According to optB88-vdW, ordered RuAl0.5Ga1.5 (C2) (remark: doubtful: it includes the strain energy of another functional's geometry) has an energy of mixing from RuAl2 and RuGa2 in the Fddd structure of -3.195 meV/atom.